Calculated properties

Task: estimate the DFT-r2SCAN result for LiPt2Zr (space group P4/mmm).
Answer: width of the energy window where the principal components of Re ε differ in sign 0.00 eV, chroma C* 1, L* 78, redness (a*) 0.00, color coordinate b* 1 and lowest plasma energy ħω_p over all polarisations 3.50 eV